Q: What does r²SCAN+rVV10 give for H2 adsorbed on a full inhibitor layer of (dimethylamino)trimethylsilane (bound by SiMe3(NMe2) + H* → SiC3H9* + C2H7N; 2.5 per nm²) on OH-terminated amorphous HfO₂ (6.7 OH nm⁻²) (cell footprint 1.19 nm²) (remark: one patch of a glass that a learned potential made)?
A: The difference in cell dipole moment, after minus before adsorption (positive if its positive end points outward) is 0.00 e Å, the zero-point correction to the adsorption energy, ΔE_ZPE is 0.07 eV and the adsorption entropy ΔS_ads at 250 °C and 1 bar, harmonic approximation is -83 J/(mol K).

Q: What does r²SCAN+rVV10 give for (dimethylamino)dimethyl(octyl)silane adsorbed on pristine Ru(0001) (cell footprint 1.57 nm²) (remark: crowded by its periodic images)?
A: The difference in cell dipole moment, after minus before adsorption (positive if its positive end points outward) is 1.25 e Å, the ΔΦ_ads is -1.45 eV, the zero-point correction to the adsorption energy, ΔE_ZPE is -0.12 eV and the adsorption entropy ΔS_ads at 250 °C and 1 bar, harmonic approximation is -260 J/(mol K).

Q: What does r²SCAN+rVV10 give for pentanenitrile adsorbed on bare Mo(110) (1.12 nm² cell)?
A: The difference in cell dipole moment, after minus before adsorption (positive if its positive end points outward) is 0.37 e Å, the ΔΦ_ads is -0.61 eV, the zero-point correction to the adsorption energy, ΔE_ZPE is -0.03 eV and the adsorption entropy ΔS_ads at 250 °C and 1 bar, harmonic approximation is -202 J/(mol K).

Task: estimate the r²SCAN+rVV10 result for WOCl4 adsorbed on pristine W(110) (cell footprint 1.13 nm²) (remark: the adsorbed molecule has a nearly broken bond).
Answer: difference in cell dipole moment, after minus before adsorption (positive if its positive end points outward) -0.18 e Å, ΔΦ_ads 0.28 eV, zero-point correction to the adsorption energy, ΔE_ZPE 0.00 eV and adsorption entropy ΔS_ads at 250 °C and 1 bar, harmonic approximation -197 J/(mol K)

Task: estimate the r²SCAN+rVV10 result for trichloro(cyclopentadienyl)hafnium adsorbed on OH-terminated amorphous SiO₂ (4.1 OH nm⁻²) (cell footprint 1.45 nm²) (remark: one patch of a glass that a learned potential made; the slab has a lower form).
Answer: difference in cell dipole moment, after minus before adsorption (positive if its positive end points outward) -0.07 e Å, zero-point correction to the adsorption energy, ΔE_ZPE 0.06 eV and adsorption entropy ΔS_ads at 250 °C and 1 bar, harmonic approximation -213 J/(mol K)

Task: estimate the r²SCAN+rVV10 result for pentakis(dimethylamido)tantalum adsorbed on pristine Co(0001) (cell footprint 0.84 nm²) (remark: crowded by its periodic images).
Answer: difference in cell dipole moment, after minus before adsorption (positive if its positive end points outward) 0.70 e Å, ΔΦ_ads -1.50 eV, zero-point correction to the adsorption energy, ΔE_ZPE -0.06 eV and adsorption entropy ΔS_ads at 250 °C and 1 bar, harmonic approximation -205 J/(mol K)

Q: What does r²SCAN+rVV10 give for butylphosphonic acid adsorbed on dimerized Si(100)-(2×1) surface saturated with one H atom per dimer atom (cell footprint 1.18 nm²)?
A: The difference in cell dipole moment, after minus before adsorption (positive if its positive end points outward) is 0.19 e Å, the zero-point correction to the adsorption energy, ΔE_ZPE is 0.03 eV and the adsorption entropy ΔS_ads at 250 °C and 1 bar, harmonic approximation is -201 J/(mol K).

Q: What does r²SCAN+rVV10 give for H2 adsorbed on amorphous WO3 with 4.1 OH per nm² (a model of tungsten's native oxide), carrying the product of Mo(CO)6 → Mo(CO)5* + CO (cell footprint 1.46 nm²) (remark: one patch of a glass that a learned potential made; the precursor's own reaction is doubtful)?
A: The difference in cell dipole moment, after minus before adsorption (positive if its positive end points outward) is 0.00 e Å, the zero-point correction to the adsorption energy, ΔE_ZPE is 0.05 eV and the adsorption entropy ΔS_ads at 250 °C and 1 bar, harmonic approximation is -73 J/(mol K).

Q: What does r²SCAN+rVV10 give for BCl3 adsorbed on a-Si₃N₄ slab terminated by NH₂ (4.3 nm⁻²) and NH (4.3 nm⁻²) (cell footprint 1.16 nm²) (remark: includes a surface proton's move; one patch of a glass that a learned potential made; the slab has a lower form)?
A: The difference in cell dipole moment, after minus before adsorption (positive if its positive end points outward) is -1.03 e Å, the zero-point correction to the adsorption energy, ΔE_ZPE is 0.10 eV and the adsorption entropy ΔS_ads at 250 °C and 1 bar, harmonic approximation is -178 J/(mol K).

Q: What does r²SCAN+rVV10 give for H2O adsorbed on a full inhibitor layer of benzotriazole (bound by benzotriazole → C6H4N3* + ½ H2; 4.7 per nm²) on pristine Cu(111) (cell footprint 1.48 nm²) (remark: includes a rearrangement of the surface)?
A: The difference in cell dipole moment, after minus before adsorption (positive if its positive end points outward) is 0.10 e Å, the ΔΦ_ads is -0.14 eV, the zero-point correction to the adsorption energy, ΔE_ZPE is 0.10 eV and the adsorption entropy ΔS_ads at 250 °C and 1 bar, harmonic approximation is -163 J/(mol K).

Q: What does r²SCAN+rVV10 give for H2O adsorbed on a full inhibitor layer of bis(dimethylamino)dimethylsilane (bound by SiMe2(NMe2)2 + H* → SiC4H12N* + C2H7N; 1.4 per nm²) on Cu₂O(100) with a bridging OH density of 5.6 nm⁻², as a model of the native oxide on Cu (cell footprint 1.43 nm²)?
A: The difference in cell dipole moment, after minus before adsorption (positive if its positive end points outward) is -0.13 e Å, the zero-point correction to the adsorption energy, ΔE_ZPE is 0.11 eV and the adsorption entropy ΔS_ads at 250 °C and 1 bar, harmonic approximation is -144 J/(mol K).

Task: estimate the r²SCAN+rVV10 result for Hf(NO3)4 adsorbed on bare TiN(100) (1.16 nm² cell) (remark: a lower, reacted state exists; the adsorbed molecule has a nearly broken bond).
Answer: difference in cell dipole moment, after minus before adsorption (positive if its positive end points outward) -1.59 e Å, ΔΦ_ads 2.42 eV, zero-point correction to the adsorption energy, ΔE_ZPE -0.09 eV and adsorption entropy ΔS_ads at 250 °C and 1 bar, harmonic approximation -259 J/(mol K)

Q: What does r²SCAN+rVV10 give for MoO2Cl2 adsorbed on bare Ir(111) (1.02 nm² cell) (remark: the adsorbed molecule has a nearly broken bond)?
A: The difference in cell dipole moment, after minus before adsorption (positive if its positive end points outward) is -0.12 e Å, the ΔΦ_ads is 0.20 eV, the zero-point correction to the adsorption energy, ΔE_ZPE is 0.01 eV and the adsorption entropy ΔS_ads at 250 °C and 1 bar, harmonic approximation is -192 J/(mol K).

Task: estimate the r²SCAN+rVV10 result for chlorotrimethylsilane adsorbed on OH-terminated amorphous Al₂O₃ (7.2 OH nm⁻²) (cell footprint 1.11 nm²) (remark: one patch of a glass that a learned potential made; the slab has a lower form).
Answer: difference in cell dipole moment, after minus before adsorption (positive if its positive end points outward) 0.01 e Å, zero-point correction to the adsorption energy, ΔE_ZPE 0.03 eV and adsorption entropy ΔS_ads at 250 °C and 1 bar, harmonic approximation -159 J/(mol K)

Task: estimate the r²SCAN+rVV10 result for HfCl4 adsorbed on OH-terminated amorphous TiO₂ (4.1 OH nm⁻²) (cell footprint 1.46 nm²) (remark: one patch of a glass that a learned potential made).
Answer: difference in cell dipole moment, after minus before adsorption (positive if its positive end points outward) -0.67 e Å, zero-point correction to the adsorption energy, ΔE_ZPE 0.06 eV and adsorption entropy ΔS_ads at 250 °C and 1 bar, harmonic approximation -187 J/(mol K)

Q: What does r²SCAN+rVV10 give for Hf(NO3)4 adsorbed on clean (001) surface of C54-type TiSi₂ (cell footprint 1.57 nm²) (remark: a lower, reacted state exists; a structure isn't fully relaxed; includes a rearrangement of the surface; the slab has a lower form)?
A: The difference in cell dipole moment, after minus before adsorption (positive if its positive end points outward) is -0.87 e Å, the ΔΦ_ads is 0.99 eV, the zero-point correction to the adsorption energy, ΔE_ZPE is -0.07 eV and the adsorption entropy ΔS_ads at 250 °C and 1 bar, harmonic approximation is -225 J/(mol K).